DFT results

HSE06 gives a (112̄0) slab of ordered Hg₀.₂₅Zn₀.₇₅S₀.₂₅Te₀.₇₅ (P3m1) (4.2 Å thick) an electron affinity of 2.94 eV. PBEsol+DMFT gives Nb₂Pd₉Sb (P4/mmm) a largest screened d-shell local moment in the paramagnetic phase of 0.179 Bohr magnetons and a maximum instantaneous local moment of a d shell of 1.753 Bohr magnetons. PBEsol predicts that a magnesium-on-tungsten substitution in β-tungsten trioxide (Pbcn) (1 out of 8) (remark: doubtful: the moment doesn't fit the electron count, so bands are partly filled on this k-mesh) has a theoretical largest gap near EF of 0.702 eV and a theoretical gap between the highest occupied and lowest unoccupied levels of 0.000 eV. As measured, undoped WO3 (monoclinic, P21/c) has a band gap of 2.8 eV. MACE-MPA-0 (machine-learned potential) gives Pt6AlGa (I-42m) an atomic volume of 15.2 Å^3/atom. LDA predicts that an indium-on-lutetium substitution in LiLuC₂O₆ (R3̄) (1 out of 4) (remark: doubtful: it includes the strain energy of another functional's geometry) has an energy of substitution of 5.09 eV. HSE06 gives the (001) surface of Hf4TaN4 (I4/m) (9.1 Å film) a vacuum work function of 2.96 eV. PBEsol gives Mn substituting for Zn in Cd2HgZnTe4 (P-42m) (1 in 4) a total spin moment per cell of 5 Bohr magnetons and a maximum site-projected spin moment of 4.231 Bohr magnetons. MACE-MPA-0 (machine-learned potential) predicts that a neutral missing titanium atom in TiSi₄C₅ (I4̄) (40-atom supercell, elemental reference states) has a ΔEf of 4.98 eV. r2SCAN gives a (110) slab of Sc₃Rh₂Al (P4/mmm) (4.6 Å thick) a vacuum work function of 3.66 eV. PBEsol gives a (001) slab of Pd₅Ag₂ (C2/c) (7.1 Å thick) a vacuum work function of 4.85 eV. WC predicts that a (110) slab of Zr₈N₃O₂ (C2/m) (11.0 Å thick) (remark: doubtful: it includes the strain energy of another functional's geometry) has a γ_surf of 2.10 J m⁻². r2SCAN+SOC predicts that a (100) slab of CaAu₂Zn₅ (Immm) (9.5 Å thick) has a mean density of states in a window of roughly ±0.2 eV centred on EF of 0.406 states/eV per atom. HSE06+D3(BJ) predicts that a sheet of BiTe₂ (C2/m) (3-layer stack) has a theoretical minimum direct energy gap of 0.943 eV and an orientationally averaged effective hole mass (harmonic average) of 0.154 m0. HSE06 predicts that Y substituting for Pt in L10 CoPt (P4/mmm) (1 in 16) has an energy of substitution of 0.06 eV. HSE06 gives CaCr2O6 (C2/m) (remark: doubtful) a theoretical largest gap near EF of 2.292 eV. r2SCAN+D3(BJ) gives a sheet of ordered In₀.₆₂₅Ga₀.₃₇₅Te₀.₅Se₀.₅ (Cm) (2-layer stack) an average nearest-neighbor distance ⟨dNN⟩ of 2.631 Å, a thickness t measured between outermost atomic centres of 9.847 Å and a mean interlayer distance of 5.493 Å.